Computed values

Q: What does PBEsol give for FeLiO6Ti2 (#146) (remark: not the ground state)?
A: The largest spin moment on one atom is 3.813 μB.

Q: What does N12 give for rutile F2Ni (#136)?
A: The largest spin moment on one atom is 1.576 μB.
When it is measured, the ordered moment is 2 μB (tetragonal, for Ni, 23 K).

Q: What does r2SCAN give for L21 Co2FeGe?
A: The largest spin moment on one atom is 3.143 μB.

Q: What does r2SCAN give for ordered Sr0.5Ca2.5IrO6 (#1)?
A: The largest spin moment on one atom is 1.669 μB.

Task: estimate the r2SCAN result for Ba2FeO6Ta (#225) (remark: not the ground state).
Answer: largest spin moment on one atom 4.092 μB

Task: estimate the PBEsol result for Cd4MnSe4Te (#82).
Answer: largest spin moment on one atom 4.220 μB

Q: What does vdW-DF2 give for CuMoO4-III (#2) (remark: not the ground state)?
A: The largest spin moment on one atom is 0.001 μB.

Q: What does AM05 give for BaF6V (#166)?
A: The largest spin moment on one atom is 0.920 μB.

Q: What does HISS give for Br substituting for Se (8-fold site) in CmSe2 (P4/nmm) (1 in 16)?
A: The largest spin moment on one atom is 6.856 μB.

Q: What does r2SCAN give for a (001) slab of CsS2V (#15) (slab thickness = 10.3 Å)?
A: The largest spin moment on one atom is 2.053 μB.

Q: What does r2SCAN give for Ba2IrNiO6 (#225)?
A: The largest spin moment on one atom is 1.734 μB.

Task: estimate the vdW-DF result for Ag2CuNiO4 (#10) (remark: doubtful: the smearing may have much effect on the result).
Answer: largest spin moment on one atom 0.001 μB

Q: What does SOGGA give for CoO6Pb2W (#12) (remark: not the ground state)?
A: The largest spin moment on one atom is 2.597 μB.

Q: What does BEEF-vdW give for Ac2MnNiO6 (#12)?
A: The largest spin moment on one atom is 2.903 μB.

Q: What does r2SCAN give for Cu2MgO8P2 (#1)?
A: The largest spin moment on one atom is 0.722 μB.

Task: estimate the TASK result for substitutional Se on the Cl site (site 1 of 2) in AuCl2Cs4H (#10) (1 out of 8) (remark: doubtful: differences from other cells or methods may come from unequal k-meshes, smearings or other settings).
Answer: largest spin moment on one atom 0.527 μB

Task: estimate the r2SCAN result for Sb substituting for Sn in CoB2SnO6 (R-3) (1 in 4).
Answer: largest spin moment on one atom 2.674 μB

Q: What does r2SCAN give for Rb2MgCrH6 (P-3m1) (remark: doubtful: two programs disagree under PBEsol)?
A: The largest spin moment on one atom is 1.571 μB.

Q: What does PBEsol give for BaMnO7P2 (#2)?
A: The largest spin moment on one atom is 4.221 μB.

Task: estimate the PBEsol result for BrCl2MnRb (#140).
Answer: largest spin moment on one atom 4.304 μB

Q: What does r2SCAN give for a (001) slab of O4TaTi (#13) (slab thickness = 10.0 Å)?
A: The largest spin moment on one atom is 0.789 μB.

Task: estimate the HSE06 result for substitutional C on the O site (site 1 of 2) in trirutile O6Ta2Zn (1 out of 24) (remark: doubtful: two programs disagree under PBEsol).
Answer: largest spin moment on one atom 1.026 μB

Task: estimate the r2SCAN+rVV10 result for CaCl4Mn (#10).
Answer: largest spin moment on one atom 4.581 μB

Q: What does r2SCAN give for substitutional vanadium on the Hf site in Hf2MoO6 (#12) (x_V = 25%) (remark: doubtful)?
A: The largest spin moment on one atom is 1.621 μB.